Simulation summary

Calculations on C20H12N4S4 (C2/c) with r2SCAN+D3(BJ) yield a largest S–ligand distance in the first coordination shell of 1.739 angstrom. Calculations on Pb5SSe4 (C2/m) (+1% biaxial strain in the (001) plane) with HSE06 yield a largest S–ligand distance in the first coordination shell of 3.035 angstrom and an out-of-plane strain ε_⊥ for the (001) orientation of -0.666 %.